First-principles data

orthorhombic SrCaPb2O6 in Pmc2_1 | HSE06 | computed minimum direct band gap 1.563 eV